formula	space group	case	functional	remark	result
zinc-blende ZnTe	-	Sb_Zn center, overall spin moment 1 μB when the defect charge is 0, 0 μB when it is -1	r2SCAN	one vibration describes it poorly; such values missed their lab check	mean number of phonons emitted (Huang–Rhys factor) on relaxing in charge state 0 from the charge -1 geometry 47; effective harmonic phonon energy of the q = 0 potential energy curve in the 0/-1 configuration coordinate diagram 14 meV; mean number of phonons emitted (Huang–Rhys factor) on relaxing in charge state -1 from the charge 0 geometry 37; effective harmonic phonon energy of the q = -1 potential energy curve in the 0/-1 configuration coordinate diagram 13 meV; spectral width of the emission at T = 0 K (h⁺ capture, initial q = -1) 0.10 eV
V2AlC	P63/mmc	Na_i center	optB86b-vdW on r²SCAN geometries	not checked against measurements	dissolution energy of Na, referenced to bulk Na 6.09 eV
HCO adsorbed on Mo(321) precovered with 6.3 Br per nm²	-	1.11 nm² cell	rev-vdW-DF2	-	d(C_ads–Mo_surf), shortest 2.15 Å; d(O_ads–Mo_surf), shortest 2.08 Å; intra-adsorbate C–H bond length 1.10 Å; intra-adsorbate C–O bond length 1.43 Å
wz-Al0.75Sc0.25N:Zn,Ti with 8.33% Zn and 8.33% Ti as percentages of all cation sites	-	0 GPa, one Al28Sc12Ti4Zn4N48 quasirandom supercell, spatially uniform +P to −P switching through P6_3/mmc	PBEsol	the same calculation in r2SCAN+rVV10 missed its lab check; real films switch at far lower fields	intrinsic coercive field from the maximum slope of the switching path, forward 8.3 MV/cm; intrinsic switching field from the maximum slope of the energy path, backward 7.7 MV/cm
bare Ir(111)	-	surface Ir atom (bonded to 9 Ir, and to Ti and I of the adsorbate; 0.1 Å above the adsorbate-free surface's top heavy atom; one of 3 alike) beside intact adsorbed TiI4, coverage 0.98 per nm²	r²SCAN ΔSCF on r²SCAN+rVV10 geometries	its lab check passed, but had no case like this; partly dissociated, with a bond stretched by over 18%; at best metastable, as a reacted form is lower	Ir 4f7/2 binding energy (referenced to the Fermi level, calibrated to one measured line) 60.49 eV; Ir 4f7/2 binding energy shift relative to the substrate peak -0.32 eV; initial-state contribution to the Ir 4f7/2 core-level shift relative to the substrate peak -0.39 eV; Ir 4f7/2 XPS shift due to final-state effects, measured from the substrate's own peak 0.07 eV
B-doped In2O3 (Ia-3, 6.25% of In sites substituted, 1.9×10²¹ cm⁻³)	-	periodically repeated neutral dopants, site with 6 O neighbors and point symmetry 1, r2SCAN lattice constants of the pristine host, no SOC	LAK on r²SCAN geometries	not checked against measurements; another form is close in energy, and other methods may prefer it	calculated mean in-gap impurity-band position ⟨EIB⟩ − E_VBM 0.20 eV; calculated onset of the in-gap impurity band (VBM set to zero) 0.02 eV; calculated in-gap impurity band maximum above the valence band edge 0.35 eV; electron occupancy of the impurity band in the bandgap 100 %; dopant (B) contribution to the in-gap defect band 0.0 %; weight of the in-gap impurity band on the neighbors of B 61 %
gaseous MoFCl3	-	name: trichlorofluoromolybdenum	G0W0@ωB97X-D3(BJ)//ωB97X-D3(BJ)	not checked against measurements	vertical ionization energy from occupied level 13 (counted from the HOMO, degenerate levels as one) 25.3 eV; vertical ionization energy from occupied level 14 (counted from the HOMO, degenerate levels as one) 36.4 eV
NiSi	Pnma	migration of the boron interstitial	PBEsol on rescaled r²SCAN geometries	not checked against measurements; the barrier for three-dimensional diffusion is at rougher settings; one hop wasn't confirmed by a DFT saddle, so a barrier may be higher	3D migration energy barrier Em without zero-point correction 1.20 eV; 3D diffusion barrier with r2SCAN zero-point correction 1.19 eV
zinc-blende GaAs	F-43m	Cu_Ga–N_As center, charge -2, C3v symmetry, local vibrational mode: the 2nd highest of 2	RPBE at r²SCAN's lattice	-	vibrational wavenumber in the harmonic approximation using a cell with 64 sites and a single k point 404 cm^-1
InAlP2:C (space group P-4m2) with C substituting 3.12% of P, [C_P] = 6.8×10²⁰ cm⁻³	-	atomically ordered alloy, neutral dopants on a regular lattice, r2SCAN cell of the dopant-free crystal	r2SCAN	not checked against measurements	SOC-induced change in E_VBM − EF (undoped host, rigid-band approximation, same hole concentration) 0.025 eV
interstitial F at the coincidence interface of Si-terminated CoSi2(111) with Ta-terminated WC-type TaN(0001)	-	one solute atom per 0.86 nm², matched at 7:12 surface cells, rotated by 10.9°, TaN strained by -2.2% and -2.2%	r2SCAN	not checked against measurements; an idealized interface, with no sites tried inside the TaN; the conductor would break within itself first	free-surface segregation energy from its most stable form, which pushes one Co off its site into an interstice, in bulk CoSi2 (negative if bound) (solute on the TaN fracture surface) -4.34 eV
polar orthorhombic (Pca21) ZrO2 with La on 6.25% of the cation sites and Cl on 3.12% of the anion sites	-	stress-free, one quasi-random Zr30La2O62Cl2 cell, lowest unconstrained path found for polarization reversal in 32 formula units	r²SCAN+rVV10	not checked against measurements; the saddle is unconfirmed	polarization switching barrier 47.5 meV per formula unit